diamond cubic Si, N<sub>Si</sub>–Zn<sub>Si</sub> pair, charge 0, spin 1/2, about Cs symmetry, nucleus: Si with 3 Si at 2.32 to 2.36 Å and 1 Zn at 2.48 Å, with the most spin, mean of 2 alike; DFT-HSE06 (remark: the isotropic part lacks core polarization); eigenvalue of A(²⁹Si) closest to zero -57.0 MHz; ²⁹Si principal hyperfine coupling constant (intermediate in magnitude) -58.7 MHz; silicon-29 hyperfine interaction along the principal axis of strongest coupling -130 MHz
YAuAl (Pnma, No. 62), r2SCAN structure, axes b < a < c; r²SCAN + spin-orbit coupling + Boltzmann transport with a constant mean free path (remark: the same calculation in r2SCAN missed its lab check; so anisotropic that a polycrystal's value can lie far from the mean); Hall carrier density at 295 K from the absolute value of the average Hall coefficient 3.85 ×10²² cm⁻³; μ<sub>H</sub>/λ at 295 K (mean free path λ in nm) 0.812 cm2/V·s
gaseous CrCp2, name: bis(cyclopentadienyl)chromium; binary-encounter-Bethe (BEB) theory on Hartree-Fock orbitals with an ωB97M-V threshold (remark: not checked against measurements; Hartree-Fock's electronic state may differ from DFT's); total electron-impact ionization cross section at 50 eV 23.5 Å²; total electron-impact ionization cross section at 70 eV 25.0 Å²; total electron-impact ionization cross section at 100 eV 24.5 Å²; total electron-impact ionization cross section at 200 eV 19.7 Å²; total electron-impact ionization cross section at 500 eV 11.8 Å²; total electron-impact ionization cross section at 1000 eV 7.18 Å²
initially clean Cu(100) after adsorption of 15.8 Br atoms per nm², reaction Br(g) → Br(surface), 1.01 nm² cell; rev-vdW-DF2//r²SCAN+rVV10 (remark: r2SCAN+rVV10 missed its lab check; a rebuilt layer, which a real surface needn't reach); cumulative average reaction energy up to this coverage, starting from zero -2.43 eV
the reactant complex of the gas-phase ligand exchange Co(CH2CHCH2)(CO)3 + AlCl3 → CoCl(CO)3 + Al(CH2CHCH2)Cl2, singlet; r²SCAN-D4//ωB97X-D3(BJ) (remark: not checked against measurements); enthalpy relative to the separated reactants at 298 K -57.9 kJ/mol
gas-phase dissociative electron attachment e⁻ + SiH(OMe) → Si(OMe)⁻ + H; PBE0-D3(BJ)//ωB97X-D3(BJ) (remark: not checked against measurements); thermodynamic threshold energy at 0 K 2.45 eV
gaseous GaCl3(NHMe2), name: trichloro(dimethylamine)gallium; ωB97X-D3(BJ); zero-point vibrational energy (ZPVE) 2.749 eV
loss of one H atom from adsorbed SiH<sub>3</sub>CH<sub>3</sub> to the surface, forming SiH<sub>2</sub>CH<sub>3</sub>* and H*, on Si-terminated CoSi<sub>2</sub>(111); RPBE//rev-vdW-DF2; transition-state energy referenced to the vapour-phase reactant 0.68 eV
freestanding (010)-oriented nonpolar Pbcn Hf<sub>0.5</sub>Zr<sub>0.5</sub>O<sub>2</sub> thin film with a thickness of 6 cation layers, indexed on a 4.9 × 5.7 × 5.2 Å cell, Hf and Zr in alternate planes, with 2 H2O taken up on each face per 26 Å² cell; one-shot HSE06 on r²SCAN+rVV10 orbitals and geometries (remark: not checked against measurements; it may have no barrier to the lower form; sensitive to the arrangement of H; only metastable; the k-mesh can miss a band edge); IE (higher-E<sub>vac</sub> face) 7.44 eV; depth of the valence band maximum below the lower of the two surface vacuum levels 6.86 eV; higher-vacuum-level-side electron affinity 1.35 eV; electron affinity of the surface with the lower vacuum level 0.77 eV; calculated band gap (counting any surface states) 6.09 eV
MoOCl<sub>4</sub>* dissociation to MoOCl<sub>3</sub>* + Cl* on C<sub>2</sub>H<sub>5</sub>/Mo(110) with 3.6 C<sub>2</sub>H<sub>5</sub> species/nm², 1.12 nm² cell; RPBE//rev-vdW-DF2 (remark: the layer rearranges into a higher form than its reference, and a lower one may exist; the top lies below the separated reactants or products); transition-state energy referenced to the vapour-phase reactant -2.86 eV
HfSiO<sub>4</sub> (I4<sub>1</sub>/amd, No. 141), V<sub>O</sub>–V<sub>Si</sub> pair, charge -3, spin 1/2, about Cs symmetry, nucleus: Si with 4 O at 1.62 Å, 3.64 Å from the atom with the most spin; DFT-HSE06 (remark: the isotropic part lacks core polarization); Fermi-contact hyperfine coupling a for silicon-29 -20.0 MHz; anisotropic ²⁹Si hyperfine constant b (A∥ = a + 2b) -0.95 MHz
reaction TiCpCl3* + H* → TiCpCl2* + HCl* on Al-terminated Al3Ti(110); rev-vdW-DF2 (remark: this method puts whole depositions too far uphill); Δ<sub>r</sub>E for separately adsorbed species 0.46 eV
ligand exchange [Ca(H<sub>2</sub>O)<sub>8</sub>]²⁺ + C<sub>2</sub>H<sub>3</sub>O<sub>2</sub>⁻ ⇄ [Ca(C<sub>2</sub>H<sub>3</sub>O<sub>2</sub>)(H<sub>2</sub>O)<sub>6</sub>]⁺ + 2 H<sub>2</sub>O in aqueous medium, ligand, in any protonation state: acetate; PBE0-D3(BJ)/SMD//B3LYP-D4 with 12 explicit outer waters (remark: the same calculation in ωB97M-V/SMD missed its lab check; the method's mean absolute error on like measurements is 2.2 log units); log K for binding at 25 °C 4.6
single interstitial Sb atom in a-InGaZnO<sub>4</sub>, charge +5, mean over cells; HSE06 on r²SCAN geometries (remark: not checked against measurements; a learned potential made the glass; a saddle is unconfirmed; a lower path may be missing); barrier to diffuse 10 Å from its lowest-energy site 5.79 eV
the reaction Ir(CH2CHCHCH2)(Cp)* → Ir(Cp)* + CH2CHCHCH2* on Ir(211); harmonic transition-state theory on RPBE//rev-vdW-DF2; log10(k<sub>f</sub>/s⁻¹) at 200 °C 12.0; log10(k<sub>f</sub>/s⁻¹) at 300 °C 12.3; log10(k<sub>f</sub>/s⁻¹) at 400 °C 12.4; lg(k<sub>rev</sub>/s⁻¹) at 300 °C, site-normalised, unit coverages -7.9; reactive sticking coefficient at 300 °C (log10) 0.0
bare W(110) slab, reaction MoO2Cl2 → MoOCl2* + O* at a full inhibitor layer of 3-hexyne (bound by hexyne → C6H9* + ½ H2; 3.4 per nm²), 1.48 nm² cell; rev-vdW-DF2//r²SCAN+rVV10 (remark: not checked against measurements; from a constrained structure, not a true saddle; the top may be a constrained point on the way into the layer); transition-state energy relative to the separated reactants 0.05 eV; increase in TS energy caused by the inhibitor, relative to the uninhibited surface, each at its best site 4.43 eV